| formula | space group | case | functional | result |
|---|---|---|---|---|
| IrTi<sub>8</sub>Si<sub>2</sub> | C2/m | Mössbauer hyperfine parameters of 193Ir | r2SCAN meta-GGA | electric quadrupole splitting at the iridium nucleus 2.57 mm/s; EFG V<sub>zz</sub> (Ir) 15.2 ×10²¹ V/m²; EFG asymmetry parameter η at the Ir site 0.77 |
| Zn<sub>2</sub>Au | I4/mmm | Mössbauer hyperfine parameters of 197Au | r2SCAN meta-GGA | electric quadrupole splitting at the gold nucleus -2.23 mm/s; EFG V<sub>zz</sub> (Au) -21.0 ×10²¹ V/m²; EFG asymmetry parameter η at the Au site 0.00 |
| SrCuIrO6 | C2 | 193Ir Mössbauer spectrum | r2SCAN meta-GGA | electric quadrupole splitting at the iridium nucleus 3.70 mm/s; EFG V<sub>zz</sub> (Ir) 23.5 ×10²¹ V/m²; EFG asymmetry parameter η at the Ir site 0.33 |
| W2Rh3Ir3 | P-6m2 | 193Ir Mössbauer spectrum | r2SCAN meta-GGA | electric quadrupole splitting at the iridium nucleus -0.62 mm/s; EFG V<sub>zz</sub> (Ir) -3.53 ×10²¹ V/m²; EFG asymmetry parameter η at the Ir site 0.94 |
| InAu<sub>2</sub>Pd<sub>6</sub> | C2/m | Mössbauer hyperfine parameters of 197Au | r2SCAN meta-GGA | electric quadrupole splitting at the gold nucleus -0.53 mm/s; EFG V<sub>zz</sub> (Au) -4.96 ×10²¹ V/m²; EFG asymmetry parameter η at the Au site 0.03 |
| IrSr<sub>2</sub>Si | Amm2 | Mössbauer hyperfine parameters of 193Ir | r2SCAN meta-GGA | electric quadrupole splitting at the iridium nucleus -2.91 mm/s; EFG V<sub>zz</sub> (Ir) -18.8 ×10²¹ V/m²; EFG asymmetry parameter η at the Ir site 0.14 |
| InAuLa<sub>4</sub> | P2<sub>1</sub>/m | Mössbauer hyperfine parameters of 197Au | r2SCAN meta-GGA | electric quadrupole splitting at the gold nucleus 3.59 mm/s; EFG V<sub>zz</sub> (Au) 33.2 ×10²¹ V/m²; EFG asymmetry parameter η at the Au site 0.32 |
| La2Ir2Te | P63/mmc | 193Ir Mössbauer spectrum | r2SCAN+rVV10 | electric quadrupole splitting at the iridium nucleus 2.37 mm/s; EFG V<sub>zz</sub> (Ir) 15.3 ×10²¹ V/m²; EFG asymmetry parameter η at the Ir site 0.00 |
| Hf3Co8Au | P3m1 | 197Au Mössbauer spectrum | r2SCAN meta-GGA | electric quadrupole splitting at the gold nucleus 0.00 mm/s; EFG V<sub>zz</sub> (Au) -0.029 ×10²¹ V/m²; EFG asymmetry parameter η at the Au site 0.00 |
| Au<sub>2</sub>IrCa<sub>5</sub> | Pbam | Mössbauer hyperfine parameters of 197Au | r2SCAN meta-GGA | electric quadrupole splitting at the gold nucleus 0.71 mm/s; EFG V<sub>zz</sub> (Au) 6.10 ×10²¹ V/m²; EFG asymmetry parameter η at the Au site 0.77 |
| ZnIr<sub>2</sub>Ni<sub>5</sub> | Fmm2 | Mössbauer hyperfine parameters of 193Ir | r2SCAN meta-GGA | electric quadrupole splitting at the iridium nucleus -0.66 mm/s; EFG V<sub>zz</sub> (Ir) -4.22 ×10²¹ V/m²; EFG asymmetry parameter η at the Ir site 0.32 |
| Ir<sub>2</sub>NiCr<sub>2</sub> | C2/m | Mössbauer hyperfine parameters of 193Ir | r2SCAN meta-GGA | electric quadrupole splitting at the iridium nucleus -0.67 mm/s; EFG V<sub>zz</sub> (Ir) -3.92 ×10²¹ V/m²; EFG asymmetry parameter η at the Ir site 0.82 |
| Zn<sub>8</sub>Au | I4/mmm | Mössbauer hyperfine parameters of 197Au | r2SCAN meta-GGA | electric quadrupole splitting at the gold nucleus 0.18 mm/s; EFG V<sub>zz</sub> (Au) 1.73 ×10²¹ V/m²; EFG asymmetry parameter η at the Au site 0.00 |
| La2AuZn2 | C2/m | 197Au Mössbauer spectrum | r2SCAN meta-GGA | electric quadrupole splitting at the gold nucleus 3.55 mm/s; EFG V<sub>zz</sub> (Au) 32.6 ×10²¹ V/m²; EFG asymmetry parameter η at the Au site 0.39 |
| AuIrLa<sub>2</sub> | R-3m | Mössbauer hyperfine parameters of 197Au | r2SCAN meta-GGA | electric quadrupole splitting at the gold nucleus 0.10 mm/s; EFG V<sub>zz</sub> (Au) 0.95 ×10²¹ V/m²; EFG asymmetry parameter η at the Au site 0.00 |
| Ga<sub>3</sub>Au<sub>2</sub>Sr<sub>3</sub> | Cmcm | Mössbauer hyperfine parameters of 197Au | r2SCAN meta-GGA | electric quadrupole splitting at the gold nucleus 3.72 mm/s; EFG V<sub>zz</sub> (Au) 35.0 ×10²¹ V/m²; EFG asymmetry parameter η at the Au site 0.08 |
| Ca2IrAuC | P4/mmm | 193Ir Mössbauer spectrum | r2SCAN meta-GGA | electric quadrupole splitting at the iridium nucleus -14.32 mm/s; EFG V<sub>zz</sub> (Ir) -92.8 ×10²¹ V/m²; EFG asymmetry parameter η at the Ir site 0.00 |
| SnAu<sub>2</sub>BaSe<sub>4</sub> | C222<sub>1</sub> | Mössbauer hyperfine parameters of 197Au | r2SCAN+rVV10 | electric quadrupole splitting at the gold nucleus -4.40 mm/s; EFG V<sub>zz</sub> (Au) -41.2 ×10²¹ V/m²; EFG asymmetry parameter η at the Au site 0.20 |
| AuScAs<sub>2</sub> | P4/nmm | Mössbauer hyperfine parameters of 197Au | r2SCAN meta-GGA | electric quadrupole splitting at the gold nucleus 1.09 mm/s; EFG V<sub>zz</sub> (Au) 10.3 ×10²¹ V/m²; EFG asymmetry parameter η at the Au site 0.00 |
| La6Rh2Ir | P21/c | 193Ir Mössbauer spectrum | r2SCAN meta-GGA | electric quadrupole splitting at the iridium nucleus -1.69 mm/s; EFG V<sub>zz</sub> (Ir) -9.57 ×10²¹ V/m²; EFG asymmetry parameter η at the Ir site 0.96 |
| AuIr<sub>3</sub>La<sub>2</sub>Ge<sub>4</sub> | P-4m2 | Mössbauer hyperfine parameters of 197Au | r2SCAN meta-GGA | electric quadrupole splitting at the gold nucleus 1.14 mm/s; EFG V<sub>zz</sub> (Au) 10.7 ×10²¹ V/m²; EFG asymmetry parameter η at the Au site 0.00 |
| Au<sub>2</sub>Ce<sub>3</sub>Sb<sub>3</sub> | P6<sub>3</sub>/mmc | Mössbauer hyperfine parameters of 197Au | r2SCAN+rVV10 | electric quadrupole splitting at the gold nucleus -0.71 mm/s; EFG V<sub>zz</sub> (Au) -6.73 ×10²¹ V/m²; EFG asymmetry parameter η at the Au site 0.01 |
| Au<sub>6</sub>PtBa<sub>12</sub> | R-3 | Mössbauer hyperfine parameters of 197Au | r2SCAN meta-GGA | electric quadrupole splitting at the gold nucleus -1.60 mm/s; EFG V<sub>zz</sub> (Au) -14.0 ×10²¹ V/m²; EFG asymmetry parameter η at the Au site 0.71 |
| SnAuPd<sub>14</sub> | Amm2 | Mössbauer hyperfine parameters of 197Au | r2SCAN meta-GGA | electric quadrupole splitting at the gold nucleus 1.29 mm/s; EFG V<sub>zz</sub> (Au) 12.0 ×10²¹ V/m²; EFG asymmetry parameter η at the Au site 0.29 |